Simulation summary

Compound & Case & Functional & Remark & Defect transition level (0/-1) above E$_{V}$ of Si$_{0.75}$Ge$_{0.25}$ [eV] \\
\hline
H_i near the SiO$_{2}$/Si-strained Si$_{0.75}$Ge$_{0.25}$(001) interface & 1.9 Å into the amorphous SiO2 from interface 2, bonded to 1 O at charge +1, bonded to 1 Si at charge -1 & HISS & one site in one model; a metastable level in HSE06; a lower state of another sort isn't counted; the H stays a proton, with its electrons on the stack's own atoms; its depth differs with its charge; the same calculation in HSE06 missed its lab check & 0.72 \\